Computed values

We ran r2SCAN on Pd2Zn in Pnma, No. 62 and found that its crystal density is 10.75 g/cm^3, its energy above the convex hull of competing phases is -22 meV/atom, its cohesive energy Ec is 3.70 eV atom⁻¹ and its DOS at the Fermi level is 0.23 per eV per atom. When As2Rb2Si in Ibam, No. 72 is calculated with r2SCAN, the crystal density is 3.57 g/cm^3, the energy above the convex hull of competing phases is -96 meV/atom and the cohesive energy Ec is 2.96 eV atom⁻¹. When orthorhombic AlGdO3 is calculated with r2SCAN, the crystal density is 7.44 g/cm^3, the energy above the convex hull of competing phases is -19 meV/atom and the cohesive energy Ec is 6.81 eV atom⁻¹. In the lab, it shows a density of 7.44 g/cm³ (perovskite, from unit-cell volume). When Li2MgGeTe4 in I-4 is calculated with r2SCAN+rVV10, the crystal density is 4.17 g/cm^3, the energy above the convex hull of competing phases is 25 meV/atom and the cohesive energy Ec is 3.09 eV atom⁻¹. When B6Co21Mn2 in Fm-3m, No. 225 is calculated with r2SCAN, the crystal density is 8.31 g/cm^3, the energy above the convex hull of competing phases is 44 meV/atom, the cohesive energy Ec is 5.04 eV atom⁻¹ and the DOS at the Fermi level is 0.87 per eV per atom. When Ca2O3Zn in Cmc21, No. 36 is calculated with r2SCAN, the crystal density is 3.65 g/cm^3, the energy above the convex hull of competing phases is 99 meV/atom and the cohesive energy Ec is 4.94 eV atom⁻¹. We ran r2SCAN+rVV10 on S3SbTe in P21/m, No. 11 and found that its crystal density is 4.56 g/cm^3, its energy above the convex hull of competing phases is 106 meV/atom, its cohesive energy Ec is 2.96 eV atom⁻¹ and its DOS at the Fermi level is 0.33 per eV per atom. When BaMgO6SrW in F-43m, No. 216 is calculated with r2SCAN, the crystal density is 6.82 g/cm^3, the energy above the convex hull of competing phases is 11 meV/atom and the cohesive energy Ec is 6.06 eV atom⁻¹. When ordered HgTe0.8S0.2 in R3m, No. 160 is calculated with r2SCAN+rVV10, the crystal density is 7.82 g/cm^3, the energy above the convex hull of competing phases is 34 meV/atom, the cohesive energy Ec is 1.82 eV atom⁻¹ and the DOS at the Fermi level is 0.02 per eV per atom. When Ga3Sb3Sc10 in P-62m, No. 189 is calculated with PBEsol, the crystal density is 5.01 g/cm^3, the energy above the convex hull of competing phases is -15 meV/atom and the DOS at the Fermi level is 0.72 per eV per atom. We ran r2SCAN+U+rVV10 on MgO5V2 in Cmcm, No. 63 and found that its crystal density is 3.42 g/cm^3 and its energy above the convex hull of competing phases is 41 meV/atom. When La3S6Sn in Cmc21, No. 36 is calculated with r2SCAN+rVV10, the crystal density is 4.56 g/cm^3, the energy above the convex hull of competing phases is 76 meV/atom, the cohesive energy Ec is 5.44 eV atom⁻¹ and the DOS at the Fermi level is 0.13 per eV per atom.